Calculated properties

formula	case	method	remark	result
clean Ir(111) surface	band of the rock of CH2 bonded to C and Ir (mixed with the rock of CH3 bonded to C; one mode per cell) at the reacting site after the step ZnEt2 → ZnEt* + Et*, 1.0 nm² cell	PBEsol	not checked against measurements; the product may have lower forms	infrared intensity (per cell, field normal to the surface) 0.0 km/mol
free-standing (100) slab of polar orthorhombic (Pca21) ZrO₂ with 6 cation layers	polar axis c, 1×2 cell, bare, doped with 1 Zn for Zr and 1 O vacancy per 51 Å² cell, dopants in the second cation layer	r²SCAN on r²SCAN+rVV10 geometries	the same calculation in r2SCAN+rVV10 missed its lab check; the doped film is only metastable with the dopants in the middle; includes a rearrangement of a face with the dopants in the middle	segregation energy from the film's middle (negative if favorable) -0.632 eV per Zn
α-quartz SiO₂(0001) slab with geminal silanols at 9.7 per nm²	band of the Si-O stretch of OH bonded to Si (mixed with the motion of the slab's own bonds; the higher in wavenumber of 2 such; one mode per cell) at the reacting site after the step O-H* + SiMe3(NMe2) → O-SiMe3* + HNMe2, 1.4 nm² cell	PBEsol	the product may have lower forms	mean length of the stretching bonds 1.605 Å
w-aluminium nitride	Pt substitutional on Al (Pt_Al), charge +1, spin 1, about C3v symmetry, nucleus: Pt with 4 N at 2.03 to 2.05 Å, part of the defect and with the most spin	HSE06	transition-metal guests' couplings missed their lab check; much of the isotropic part may be the PAW potential's error; the orbital term is left out, and may be large	isotropic ¹⁹⁵Pt hyperfine coupling a -874 MHz